Simulation summary

Within r2SCAN-D4//ωB97X-D3(BJ), the gas-phase reaction of Ni(NH2) with a free electron to produce Ni and the NH2⁻ anion (remark: not checked against measurements; the double hybrid and the other functionals disagree; an electronic state is unsure) is found to have an Eth (thermochemical, 0 K) of 2.27 eV.
an O vacancy near the interface of Hf0.5Zr0.5O2/SiO2 on Si(001) (0.8 Å into the amorphous SiO2 from interface 3, the second interface of SiO2 with Hf0.5Zr0.5O2, at a site bonded to 1 Hf + 1 Si + 1 Zr, Fermi level at the VBM of Si, against O2 molecules) was studied in HSE06 (remark: one site in one model; not checked against measurements), where its defect formation energy E_f for q = +1 equals 5.91 eV.